ZrCuGe (I4/mmm) | HSE06 | volume 16 Å³/atom
alpha-SnS, -2.25% uniaxial strain along [010] | LDA (remark: doubtful: it relaxed to a cell whose proportions differ from the given one's by over 8%) | strain energy 2.578 meV atom⁻¹ | σ$_{uniaxial}$ (tensile > 0) -1.552 GPa